{"compound": "In7Pb5", "space_group": "Pmm2", "method": "r²SCAN+SOC", "DOS near EF (about ±0.4 eV) [states/eV per atom]": 0.444}
{"compound": "spinel ZnTi2O4", "system": "+2% biaxial strain in the (111) plane, other dimensions held", "method": "DFT (r2SCAN)", "DOS near EF (about ±0.4 eV) [states/eV per atom]": 0.606, "strain energy per atom [meV per atom]": 10.51, "⟨σ∥⟩ (tension positive) [GPa]": 7.838}
{"compound": "Y6In3O2", "space_group": "I4/mmm", "system": "+2.4% biaxial strain in the (001) plane, other dimensions held", "method": "hybrid DFT (HSE06)", "DOS near EF (about ±0.4 eV) [states/eV per atom]": 0.379, "strain energy per atom [meV per atom]": 12.47, "⟨σ∥⟩ (tension positive) [GPa]": 3.342}
{"compound": "La3Ni2N6", "space_group": "I4/mmm", "method": "DFT (r2SCAN)", "remark": "not the ground state; doubtful", "DOS near EF (about ±0.4 eV) [states/eV per atom]": 0.869}
{"compound": "Ti2CrCoPt2Al2", "space_group": "Pmmm", "method": "DFT (r2SCAN)", "remark": "doubtful", "DOS near EF (about ±0.4 eV) [states/eV per atom]": 0.346, "electron spin polarization in an energy window around EF [%]": 76.84, "largest on-site spin moment [Bohr magnetons]": 1.506}
{"compound": "AgAu5In4Sb4", "space_group": "P-1", "method": "mBEEF", "DOS near EF (about ±0.4 eV) [states/eV per atom]": 0.374}
{"compound": "vanadium(III) oxyfluoride (VOF)", "space_group": "P41212", "method": "WC", "DOS near EF (about ±0.4 eV) [states/eV per atom]": 0.670, "electron spin polarization in an energy window around EF [%]": 100, "largest on-site spin moment [Bohr magnetons]": 1.496}
{"compound": "TaTiW2Si4C8", "space_group": "Cm", "method": "MGGAC", "DOS near EF (about ±0.4 eV) [states/eV per atom]": 0.319}
{"compound": "HfZr2Zn3", "space_group": "I4/mmm", "system": "I4/mmm order with 67% unlike pairs", "method": "DFT (LDA)", "DOS near EF (about ±0.4 eV) [states/eV per atom]": 0.509}
{"compound": "Pt6CuSb", "space_group": "P4/mmm", "system": "P4/mmm order with 33% unlike pairs", "method": "DFT (PBEsol)", "DOS near EF (about ±0.4 eV) [states/eV per atom]": 0.753, "configurational energy (Fm-3m ordering taken as zero) [meV per atom]": -8.730}
{"compound": "Zr2WMoS8", "space_group": "Pmm2", "method": "r²SCAN+D3(BJ)", "DOS near EF (about ±0.4 eV) [states/eV per atom]": 0.507}
{"compound": "TiVSn2S8", "space_group": "P-3m1", "method": "rVV10", "DOS near EF (about ±0.4 eV) [states/eV per atom]": 0.315, "electron spin polarization in an energy window around EF [%]": 60.86, "Voigt–Reuss–Hill shear modulus [GPa]": 21.25, "VRH Young's modulus [GPa]": 54.10, "elastic stiffness constant C11 [GPa]": 120.4, "elastic stiffness constant C12 [GPa]": 35.47}
{"compound": "NpAlGa", "space_group": "P6/mmm", "system": "+1.2% biaxial strain in the (0001) plane", "method": "DFT (PBEsol)", "DOS near EF (about ±0.4 eV) [states/eV per atom]": 1.567, "electron spin polarization in an energy window around EF [%]": 39.26, "largest on-site spin moment [Bohr magnetons]": 3.278, "strain energy per atom [meV per atom]": 2.743, "⟨σ∥⟩ (tension positive) [GPa]": 1.987}
{"compound": "Cr2NiCu", "space_group": "P4/mmm", "method": "DFT (r2SCAN)", "DOS near EF (about ±0.4 eV) [states/eV per atom]": 1.037, "largest on-site spin moment [Bohr magnetons]": 2.761, "local orbital moment on the most magnetic species [Bohr magnetons]": -0.006}
{"compound": "Mg4Ag4Bi3Sb", "space_group": "I4mm", "method": "hybrid DFT (HSE06)", "DOS near EF (about ±0.4 eV) [states/eV per atom]": 0.152}
{"compound": "BaCoBi2", "space_group": "Cmcm", "system": "spins ferromagnetic", "method": "N12", "DOS near EF (about ±0.4 eV) [states/eV per atom]": 0.833, "electron spin polarization in an energy window around EF [%]": -22.19, "largest on-site spin moment [Bohr magnetons]": 0.540}
{"compound": "Ga3Al5N7As", "space_group": "R3m", "method": "DFT (r2SCAN)", "DOS near EF (about ±0.4 eV) [states/eV per atom]": 0.084}
{"compound": "SnSiC4P8", "space_group": "P-43m", "method": "DFT (PBEsol)", "DOS near EF (about ±0.4 eV) [states/eV per atom]": 0.622}
{"compound": "SnSeS", "space_group": "P4/mbm", "system": "on the lattice of PbSeS", "method": "hybrid DFT (HSE06)", "DOS near EF (about ±0.4 eV) [states/eV per atom]": 0.033}
{"compound": "URuB4", "space_group": "Cmmm", "method": "r²SCAN+rVV10", "DOS near EF (about ±0.4 eV) [states/eV per atom]": 0.817}
{"compound": "ScBi", "space_group": "R-3m", "system": "on the lattice of AmBi", "method": "hybrid DFT (HSE06)", "DOS near EF (about ±0.4 eV) [states/eV per atom]": 0.133}
{"compound": "SrAuAl", "space_group": "Pnma", "system": "on the lattice of CaAuAl", "method": "DFT (r2SCAN)", "DOS near EF (about ±0.4 eV) [states/eV per atom]": 0.381}
{"compound": "La2CoO4", "space_group": "Cmce", "method": "DFT (PBEsol)", "DOS near EF (about ±0.4 eV) [states/eV per atom]": 0.334, "electron spin polarization in an energy window around EF [%]": -59.35, "largest on-site spin moment [Bohr magnetons]": 1.394, "experimental value": "ordered moment = 2.9 μB (for Co)"}
{"compound": "C14H8CuP6O2", "space_group": "P-1", "system": "at 3 GPa", "method": "rev-vdW-DF2", "DOS near EF (about ±0.4 eV) [states/eV per atom]": 0.101}
{"compound": "Au5Co", "space_group": "Cmmm", "system": "spins ferromagnetic", "method": "DFT (PBEsol)", "DOS near EF (about ±0.4 eV) [states/eV per atom]": 0.856, "electron spin polarization in an energy window around EF [%]": -66.12, "largest on-site spin moment [Bohr magnetons]": 1.747}
{"compound": "PdPt3Si4", "space_group": "Cc", "method": "hybrid DFT (HSE06)", "DOS near EF (about ±0.4 eV) [states/eV per atom]": 0.202}
{"compound": "PdPt3Se8", "space_group": "R-3", "system": "+2.4% biaxial strain in the (0001) plane", "method": "hybrid DFT (HSE06)", "remark": "doubtful: the cells may differ in a second way, such as a distortion that only some of them made, so their differences needn't come from the stated change", "DOS near EF (about ±0.4 eV) [states/eV per atom]": 0.435, "strain energy per atom [meV per atom]": 3.535, "⟨σ∥⟩ (tension positive) [GPa]": 1.121}
{"compound": "ScMnPb", "space_group": "Pnma", "method": "hybrid DFT (HSE06)", "DOS near EF (about ±0.4 eV) [states/eV per atom]": 0.487, "largest on-site spin moment [Bohr magnetons]": 4.237}
{"compound": "magnesium ferrite (MgFe2O4)", "space_group": "Imma", "method": "vdW-DF-cx", "DOS near EF (about ±0.4 eV) [states/eV per atom]": 0.219, "electron spin polarization in an energy window around EF [%]": 11.21, "largest on-site spin moment [Bohr magnetons]": 3.669, "experimental value": "MgFe2O4 (spinel, Fd-3m): ordered moment = 3.89 μB (for Fe, Fe3+ on tetrahedral A site, 14 mol% Mg on A sites, neutron diffraction)"}
{"compound": "PbNb6S16", "space_group": "Amm2", "system": "at 2 GPa", "method": "SCAN+rVV10", "DOS near EF (about ±0.4 eV) [states/eV per atom]": 0.265}
{"compound": "MgCdScN", "space_group": "P21/m", "system": "Pm order with 56% unlike pairs", "method": "hybrid DFT (HSE06)", "DOS near EF (about ±0.4 eV) [states/eV per atom]": 0.323}
{"compound": "Ta2MoWSi2C6", "space_group": "Cm", "system": "+1.2% biaxial strain in the (001) plane", "method": "vdW-DF3-opt2", "DOS near EF (about ±0.4 eV) [states/eV per atom]": 0.428}